According to rigid-ion Morse (force field), Mg2TiO4 (space group P-3m1, #164) has a V/N of 11.8 Å^3/atom. At the SevenNet-l3i5 (machine-learned potential) level, SrMgZn2 (space group R3m) shows a bulk modulus B of 30 GPa. According to HSE06+D3, ordered In0.5Al0.25Ga0.25S0.5Se0.5 (space group Pm, #6) has a calculated density of 4.373 g/cc, a ⟨dNN⟩ of 2.439 angstrom, an a-axis lattice constant of 6.609 angstrom, a b lattice parameter of 3.804 angstrom, a unit-cell parameter c of 8.607 angstrom and a conventional-cell β of 105.8 °. According to GGA-PBEsol, ordered Sn0.5Si2.5As4 (space group Pm, #6) has an E_form of 0.14 eV per atom. At the DFT-LDA level, SnBi4S7 (space group P-3m1) shows an E_form of -0.47 eV per atom. According to HSE, Fr2RhF5 (space group P4/mmm, #123) (under biaxial strain of -1% in the (001) plane) has a calculated Eg (direct) of 2.609 eV and a maximum site-projected spin moment of 0.002 μB. At the r²SCAN level, zincblende Si0.5Ge0.5 (biaxially strained by +1.5% in the (111) plane, cell otherwise fixed) shows an elastic strain energy of 6.107 meV atom⁻¹ and a mean in-plane stress σ∥ (positive = tensile) of 3.087 GPa. According to LC-ωPBE, ZnAlPTe (space group R3m, #160) has a calculated bandgap of 6.41 eV.